Simulation summary

1. RuRhPt (I4mm): r2SCAN meta-GGA states at the Fermi level per eV per atom of its element (Ru 4d) 1.05, states at the Fermi level per eV per atom of its element (Rh 4d) 0.80, states at the Fermi level per eV per atom of its element (Pt 5d) 0.54